{"formula": "cubic Sc₂O₃", "sg": "Ia3̄", "case": "nitrogen-vacancy pair (N_O–v_Sc), in its lowest form at each charge", "xc": "DD-r2SCAN", "remark": "not checked against measurements", "relaxation volume (charge +4, Fermi level at the valence band top) [Å³]": 10.7, "relaxation volume (charge +4, Fermi level at the conduction band bottom) [Å³]": 15.9, "slope of the formation energy with tensile biaxial strain in the (001) plane (charge +4, Fermi level at the valence band top, minimum over orientations) [meV/%]": -182, "slope of the formation energy with tensile biaxial strain in the (001) plane (charge +4, Fermi level at the valence band top, maximum over orientations) [meV/%]": -107, "slope of the formation energy with tensile strain under uniaxial stress along [110] (charge +4, Fermi level at the valence band top, minimum over orientations) [meV/%]": -135, "slope of the formation energy with tensile strain under uniaxial stress along [110] (charge +4, Fermi level at the valence band top, maximum over orientations) [meV/%]": -6}
{"formula": "O vacancy with added N near the amorphous HfO₂/amorphous SiO₂ interface (model 2)", "case": "1.0 Å into the amorphous HfO2 from interface 1", "xc": "HISS", "remark": "one site in one model; a metastable level in HSE06; the same calculation in HSE06 missed its lab check", "transition level above valence band of amorphous HfO2 (+2/+1) [eV]": 3.03, "transition level above valence band of amorphous HfO2 (+1/0) [eV]": 1.83}
{"formula": "GaAs (gallium arsenide)", "case": "tellurium-vacancy pair (Te_As–v_Ga), in its lowest form at each charge", "xc": "DFT-HSE06", "change in formation energy at a hydrostatic volume change of -1.5% (charge -1, Fermi level at the valence band top) [meV]": -34, "change in formation energy at a hydrostatic volume change of +1.5% (charge -1, Fermi level at the valence band top) [meV]": 17, "change in formation energy at +2% biaxial strain in the (001) plane in the most favourable orientation (charge -1, Fermi level at the valence band top) [meV]": -158, "change in formation energy at -1% strain under uniaxial stress along [110] in the most favourable orientation (charge -1, Fermi level at the valence band top) [meV]": -98, "change in formation energy at +1% strain under uniaxial stress along [110] in the most favourable orientation (charge -1, Fermi level at the valence band top) [meV]": -52}
{"formula": "the aqueous cleavage of the Si-O bond of Si(OH)F2-OH by HF with HCl", "case": "3 further explicit waters, etchant at 1 mol/L, its parts already together, associative path", "xc": "PBE0-D3(BJ)/SMD//B3LYP-D4", "remark": "this method missed its lab check", "Gibbs energy of the reactant complex relative to the separated reactants (25 °C) [kJ/mol]": 11.2, "Gibbs energy of the first transition state relative to the separated reactants (Si-F forms and H transfer, 25 °C) [kJ/mol]": 42.8, "Gibbs energy of the first intermediate relative to the separated reactants (adduct, 25 °C) [kJ/mol]": 17.6, "Gibbs energy of the second transition state relative to the separated reactants (H transfer, 25 °C) [kJ/mol]": 29.6, "Gibbs energy of the second intermediate relative to the separated reactants (adduct, 25 °C) [kJ/mol]": 9.8, "Gibbs energy of the third transition state relative to the separated reactants (Si-O breaks, 25 °C) [kJ/mol]": 25.4}